Calculated properties

compound & space group & method & mean distance from Lu to its 4 nearest neighbours [Å] \\
\hline
F$_{2}$LuS$_{2}$Sc & Imma & HSE06 & 2.363 \\